Computed values

Ag4P2S7 [C2/c], (110) surface, ending in S over Ag and 2 S, from the bulk band edges
functional: HSE06
electron affinity: 3.58 eV

SnCrCuS4(0 0 1) surface [No. 74], terminated by Cu over Cr2S4, from the bulk band edges
functional: r2SCAN
electron affinity: 4.75 eV

LaSrPS(11-20) surface [No. 160], terminated by LaSrPS over LaSrPS, from the bulk band edges
functional: HSE06
electron affinity: 2.79 eV

Ag2CuPS4 [I-4], (112) surface, ending in S over Ag2CuP, from the bulk band edges
functional: r2SCAN
electron affinity: 4.52 eV

C2/c clinoferrosilite (ferrous metasilicate), (1 1 0) surface, terminated by O over Fe, from the bulk band edges
functional: r²SCAN+U
electron affinity: 3.15 eV

copper(I) dicyanamide (CuC2N3) [No. 63], (1 1 0) surface, terminated by N over 2 C, from the bulk band edges
functional: r²SCAN+rVV10
electron affinity: 3.51 eV

iridium trifluoride (IrF3) [No. 167], (0001) surface, terminated by a half layer of Ir over 3 F, from the bulk band edges
functional: HSE06
electron affinity: 4.76 eV

SnSr4O6(02-21) surface [No. 167], terminated by O over Sr2O (out of Sr2O2) and O, from the bulk band edges
functional: r2SCAN
electron affinity: 1.03 eV